| formula | case | functional | remark | solute binding energy relative to a substitutional site in bulk Mo, negative if bound [eV] |
|---|---|---|---|---|
| Mg at a Σ = 5 (001) twist boundary in bcc Mo | substituting on the most compressed Mo site, one solute atom per 0.99 nm² | DFT-r2SCAN | this method missed its lab check | 0.06 |